DFT results

Calculations on the (112)[1-10] symmetric tilt GB of C11b WSi2 with an interstitial C solute (most stable interstitial site, one solute atom per 0.82 nm²) with r2SCAN meta-GGA (remark: not checked against measurements) yield an interstitial segregation energy with respect to bulk WSi2 (negative if segregation is exothermic) of -2.29 eV.